Computed values

PBE predicts that BaCu$_{2}$As$_{2}$ (space group I4/mmm, No. 139) has a density of states within about 0.2 eV of the Fermi level of 0.470 states/eV per atom.